We ran HSE06 on Hf0.5Zr0.5O2 in the monoclinic P21/c structure, cation sublattice 6.25% occupied by W and 3.12% vacant to compensate the dopant charge (zero external stress, random alloy modelled by one Zr15Hf14W2O64 SQS) (remark: not checked against measurements) and found that its calculated electronic band gap (counting any defect levels) is 3.95 eV.
When β-Ga2O3:Ge (C2/m) with [Ge] = 1.6×10²¹ cm⁻³ (4.17% of the Ga sites) (neutral dopants periodically arranged on Cs sites with 4-fold oxygen coordination, undoped lattice constants from r2SCAN, SOC omitted) is calculated with HSE06 on r2SCAN geometries (remark: not checked against measurements; another form is close in energy, and other methods may prefer it), the EF relative to the CB edge is 1.409 eV.
When an O atom (bonded to 2 In and 2 Ga; 3.42 Å from the defect) at an O vacancy holding one H (charge -1; as H on metal; the missing O was bonded to 2 In and 1 Ga; nearest metals In at 1.4 Å, In at 2.1 Å, Ga at 2.7 Å, Ga at 3.2 Å and Zn at 3.2 Å) in amorphous InGaZnO4 of low density (5.53 g/cm³) is calculated with LAK on r2SCAN geometries (remark: such values missed their lab check; a learned potential made the glass; it may ionize in a larger cell; metals trap two of the electrons, and in HSE06 such forms are almost never as stable as charge +1), the ¹⁷O QCC (C_Q) is -3.01 MHz.
We ran r2SCAN+rVV10 on polar orthorhombic (Pca21) Hf0.5Zr0.5O2 with Ga on 9.38% of the cation sites and V on 9.38% of the cation sites (zero external stress, random alloy modelled by one Hf13Zr13Ga3V3O64 SQS) (remark: not checked against measurements) and found that its arithmetic mean of the Voigt and Reuss bulk moduli is 165 GPa and its Hill-averaged shear modulus is 77 GPa.
When bis(ethylcyclopentadienyl)ruthenium adsorbed on a full inhibitor layer of ethanol (bound by EtOH + OH* → C2H5O* + H2O; 5.4 per nm²) on amorphous Al2O3 surface with an OH density of 7.2 nm⁻² (lateral cell area: 1.11 nm²) is calculated with HSE06-D3(BJ)//r2SCAN+rVV10 (remark: not checked against measurements; one patch of a glass that a learned potential made; the slab has a lower form), the adsorption energy for molecular (undissociated) adsorption, negative if favorable is -0.74 eV.
When technetium incorporated on the gallium sublattice in β-Ga<sub>2</sub>O<sub>3</sub> (space group C2/m, #12) (Ga sublattice position coordinated by 6 O atoms, mean separation 2.00 Å, total spin magnetization 1 μB (charge state +3), 2 μB (charge state +2), metastable state of the +3 defect) is calculated with r2SCAN (remark: one charge would lose its carrier to a band; such energies were too low in their lab check), the vertical transition energy for radiative electron capture, initial charge state +3 is 2.51 eV.
When the reaction CH3NHCH* → CH3NHC* + H* on Ni-terminated δ-Ni2Si(100) (axes b < a < c) is calculated with rev-vdW-DF2, the carbon-hydrogen distance in the activated complex (bond being broken) is 1.65 angstrom, the magnitude of the TS imaginary frequency with the slab atoms held fixed is 617 1/cm, the q_ads(TS), net Bader charge is -0.15 e and the ZPE difference between transition state and initial state is -0.17 eV.
When a surface Ru atom (bonded to 3 H and 9 Ru, and to O of the adsorbate; 0.1 Å above the adsorbate-free surface's top heavy atom; one of 2 alike) beside intact adsorbed RuO4 on H-covered Ru(0001) (θ = 1 ML, fcc sites) (surface coverage 0.99 nm⁻²) is calculated with r2SCAN ΔSCF on r2SCAN+rVV10 geometries (remark: its lab check passed, but had no case like this; at best metastable, as a reacted form is lower), the Ru 3d5/2 core-electron binding energy (CEBE) from EF on a scale anchored to one measured line is 279.98 eV, the Ru 3d5/2 chemical shift referenced to the substrate's own Ru 3d5/2 line is -0.02 eV, the initial-state contribution to the Ru 3d5/2 core-level shift relative to the substrate peak is 0.08 eV and the Ru 3d5/2 core-level shift from the substrate line (final-state part only) is -0.10 eV.
We ran B2GP-PLYP-D3(BJ)//ωB97X-D3(BJ) on dissociative electron ionisation of an isolated C2H5Br molecule giving neutral CH3CHBr, H⁺ and 2 outgoing electrons (parent molecule: bromoethane) (remark: this method's mean absolute error is over its lab check's limit) and found that its thermochemical threshold Eth(0 K) is 17.66 eV.
We ran r2SCAN on HSE06 geometries on C replacing Si adjacent to Ge replacing Si (C_Si–Ge_Si) in alpha-quartz SiO2 (space group P3_221) (charge +1, spin 1/2, about C1 symmetry, nucleus: Si with 4 O at 1.61 to 1.62 Å, 3.49 Å from the atom with the most spin) (remark: the isotropic part lacks core polarization) and found that its isotropic hyperfine constant a(²⁹Si) is 2.61 MHz and its ²⁹Si anisotropic HFCC A_aniso (A∥ = A_iso + 2A_aniso) is -0.49 MHz.
When an S atom (bonded to H and C, and to Ir of the surface) of intact adsorbed BuSH on bare Ir(111) (coverage 0.98 per nm²) is calculated with RPBE ΔSCF on r2SCAN+rVV10 geometries (remark: its lab check passed, but had no case like this), the S 2p3/2 core-electron binding energy (CEBE) from EF on a scale anchored to one measured line is 163.60 eV.
We ran a collision-limit estimate on CCSD(T)//PBE0-D3(BJ) with Lindemann falloff on the gas-phase reaction cyclo[CH(CH3)CH2CH2CH2CH2] → cyclo[CH2CH2CH2CH2CH] + CH3 (remark: not checked against measurements) and found that its lg(k_upper / s⁻¹) at 300 °C, 100 Pa of N2 is -13.6.
We ran scalar-relativistic ωB97M-V on an isolated system of one neutral beryllium atom and one neutral calcium atom (lowest-energy state found, with respect to the isolated atoms) (remark: not checked against measurements) and found that its pair interaction energy at an interatomic distance of 0.07 Å is 10276.0 eV, its pair interaction energy at an interatomic distance of 0.1 Å is 6096.6 eV, its pair interaction energy at an interatomic distance of 0.125 Å is 4302.7 eV, its pair interaction energy at an interatomic distance of 0.15 Å is 3199.5 eV, its pair interaction energy at an interatomic distance of 0.2 Å is 1948.8 eV and its pair interaction energy at an interatomic distance of 0.25 Å is 1267.7 eV.
When COS on the bare NiAl(110) surface (1.08 intact molecules per nm²) is calculated with rev-vdW-DF2 (remark: the same calculation in r2SCAN+rVV10 missed its lab check; at best metastable, as a reacted form is lower in r2SCAN+rVV10), the adsorption energy, negative when adsorption is favourable is -1.05 eV.
When Fe replacing Zn (Fe_Zn) in zincite (ZnO) (net charge: +1, number of unpaired electrons: 5) is calculated with r2SCAN, the nearest-neighbor Fe–O distance (4 O atoms) is 1.90 angstrom and the Fe–O bond-stretching force constant (4 nearest O neighbours) is 10.3 eV/Å².
We ran HSE06 on r2SCAN geometries on an O atom (bonded to 1 In and 3 Zn; 3.47 Å from the defect) at an O vacancy holding one H (charge +1; as H on metal; the missing O was bonded to 1 In and 3 Zn; nearest metals Zn at 1.9 Å, Zn at 1.9 Å, Zn at 2.5 Å, In at 2.7 Å and In at 3.3 Å) in amorphous In-Zn-O with In:Zn = 1:3 (remark: such values missed their lab check; a learned potential made the glass; the structure isn't a minimum in HSE06) and found that its ¹⁷O QCC (C_Q) is -1.94 MHz.
We ran r2SCAN+rVV10 on a perovskite SrTiO3 supercell of 8 formula units with 1 Ti replaced by W and 1 Sr removed (lowest arrangement found, stress-free, space group R3) (remark: not checked against measurements) and found that its proportion of the valence band edge derived from oxygen states is 0.98, its Ti-projected weight of the conduction band edge is 0.59, its W-projected weight of the conduction band edge is 0.28 and its O-projected weight of the conduction band edge is 0.11.
We ran PW6B95-D3(BJ)//ωB97X-D3(BJ) on the formation of RhH(Me-amd)(SiH3)(CO)2 from Rh(Me-amd)(CO)2 and SiH4 by gas-phase oxidative addition (Me-amd: N,N'-dimethylacetamidinate) (remark: the same calculation in ωB97M-V missed its lab check on activation energies) and found that its singlet TS enthalpy relative to isolated reactants (T = 298 K) is 47.9 kJ/mol.
When a vacancy of Ge in diamond-cubic Ge (space group Fd-3m) (at the measured lattice, charge -1, spin 1/2, about Cs symmetry, nucleus: Ge with 4 Ge at 2.46 to 2.53 Å, 5.75 Å from the atom with the most spin) is calculated with r2SCAN on HSE06 geometries (remark: probably depends on the cell's size; sensitive to the k-mesh), the integrated spin magnetization in the atom's Voronoi volume is 0.034 electrons.
When the reaction [C2H3O2]* + HfCl4 → Cl* + [C2H3O2]HfCl3 at a full inhibitor layer of acetic acid (bound by AcOH + NH2* → C2H3O2* + NH3; 4.3 per nm²) on amorphous Si3N4 with 4.3 NH2 and 4.3 NH per nm² (1.16 nm² cell) is calculated with ωB97M-V//r2SCAN+rVV10 (remark: not checked against measurements; its edge-sharing tetrahedra may be unusually reactive; one patch of a glass that a learned potential made; the slab has a lower form), the transition-state energy relative to the separated reactants is 0.88 eV, the activation energy Ea referenced to the adsorbed state is 2.83 eV, the reaction energy from the separated reactants to the adsorbed products is -0.65 eV and the ΔE_rxn (separated reactants → separated products) is 0.21 eV.
When H on O's site in a stack of amorphous Al2O3 between Ru(0001) electrodes (1.1 Å from the electrode's outer plane at interface 1, at a site bonded to 2 Al + 1 Ru, 10.5×10¹³ per cm²) is calculated with PBEsol (remark: one site in one model; the defect moves or rebonds away from this site), the number of electrons transferred from the defect to the electrode (Bader) is 0.86 and the Bader effective charge of the H atom (negative = electrons gained) is -0.27 e.
We ran r2SCAN+rVV10 on r2SCAN geometries on one additional Sn atom in an sp²-bonded amorphous BN network (charge state 0, ground-state site in each structural model, averaged over models) (remark: not checked against measurements; the glass is a bond-switching model; the guest binds to a flaw of the glass in some cells; an electronic state is unsure; the glass settled further in some cells) and found that its dissolution energy relative to bulk Sn is 0.67 eV and its solution energy relative to an isolated Sn atom is -2.72 eV.
We ran ωB97M-V//ωB97X-D3(BJ) on the gas-phase oxidative addition W(CO)5 + SiH4 → WH(SiH3)(CO)5 (remark: this method missed its lab check on transition metals' reaction enthalpies; the bond is only partly broken in the product) and found that its H(products) − H(reactants) at 298 K is -91.5 kJ/mol, its reaction free energy ΔG at 100 °C and 1 bar is -44.4 kJ/mol, its reaction free energy ΔG at 200 °C and 1 bar is -31.3 kJ/mol, its reaction free energy ΔG at 300 °C and 1 bar is -18.4 kJ/mol and its reaction free energy ΔG at 400 °C and 1 bar is -5.6 kJ/mol.
When the gas-phase dissociative ionization e⁻ + EtNH2 → NHEt⁺ (rearranged) + H + 2 e⁻ (parent molecule: ethylamine) is calculated with B2GP-PLYP-D3(BJ)//ωB97X-D3(BJ) (remark: this method's mean absolute error is over its lab check's limit), the thermochemical threshold Eth(0 K) is 9.43 eV.
When the reaction Si-O + HBr → Si-Br + H-O of one molecule with one Si-O bond in amorphous Si2N2O (lowest found in a search over such bonds) is calculated with r2SCAN+rVV10 (remark: this method missed its lab check on reaction energies; a learned potential made the glass; the attacked bond doesn't fully break), the ΔE_rxn (vs. free molecule + empty glass, negative = favourable) is -0.16 eV.
We ran RPBE at r2SCAN's lattice on Sn replacing Hf adjacent to a native O interstitial (Sn_Hf–O_i) in monoclinic HfO2 (space group P2_1/c) (charge 0, at a 3-fold site of O, C1 symmetry, local vibrational mode: the only one, mainly a stretch of O-O) (remark: its lab check passed, but had no case like this) and found that its vibrational frequency in the harmonic approximation is 864 1/cm.
When gaseous [AlH2(OH)]2 is calculated with PBE0-D3(BJ), the r(Al-H) between the central atom and the ligand is 1.584 angstrom, the r(Al-O) between the central atom and the ligand is 1.857 angstrom, the intrinsic atomic orbital charge on the central Al is 0.95 e, the Bader charge of the central Al atom is 2.37 e and the internuclear distance between the central atoms is 2.816 angstrom.
When vacancy-compensated Be-doped wurtzite AlN (Be on 12.5% of cation sites, vacancies on 4.17% of N sites) (zero external stress, random alloy modelled by one Al42Be6N46 SQS) is calculated with PBEsol (remark: the same calculation in r2SCAN+rVV10 missed its lab check), the ion-clamped dielectric constant perpendicular to c is 4.55 and the ε∞,∥ is 4.78.
When Ru(EtCp)2 adsorbed on bare θ-TaN(0001), ending in Ta (1.12 intact molecules per nm²) is calculated with vdW-DF2 (remark: the same calculation in r2SCAN+rVV10 missed its lab check; partly dissociated, with a bond stretched by over 18%; the surface is metastable, as it has a lower form; at best metastable, as a reacted form is lower in r2SCAN+rVV10), the adsorption energy, negative when adsorption is favourable is -1.99 eV.
We ran transition-state theory on rev-vdW-DF2//r2SCAN+rVV10 on the reaction [C4H7O]* + Hf(NMe2)4 → NMe2* + [C4H7O]Hf(NMe2)3* (Hf(NMe2)4 = tetrakis(dimethylamido)hafnium) at a full inhibitor layer of butanal (bound by butanal → C4H7O* + ½ H2; 5.9 per nm²) on clean Mo(110) (1.54 nm² supercell, gas pressure 10 Pa) (remark: not checked against measurements; from a constrained structure, not a true saddle; the final products' energy is unknown; with estimated vibrations) and found that its log₁₀ of the net reaction rate per surface site (s⁻¹) at 150 °C, side reactions ignored is -71.1, its log₁₀ of the net reaction rate per surface site (s⁻¹) at 250 °C, side reactions ignored is -58.7 and its log₁₀ of the net reaction rate per surface site (s⁻¹) at 350 °C, side reactions ignored is -50.3.
We ran BEEF-vdW on rescaled rev-vdW-DF2 geometries on As-doped Ti(0001) (one substitutional dopant, site 2.2 Å below the surface) (remark: the same calculation in rev-vdW-DF2 missed its lab check on pure metals; magnetic, but relaxed without spin) and found that its substitution energy of As for Ti (As referenced to gas-phase AsH3 minus 3/2 H2, Ti to solid Ti) is -2.07 eV and its E_segr from a like site at 4.5 Å depth to this site (negative if exothermic) is 0.31 eV.
When an interstitial Ru impurity in a-Si:H with hydrogen concentration of 10 at.% (charge state +1, ground-state site in each structural model, averaged over models) is calculated with r2SCAN (remark: a learned potential made the glass; an electronic state is unsure; charge or spin leaves the guest in some cells), the total spin magnetic moment is 1 μ_B.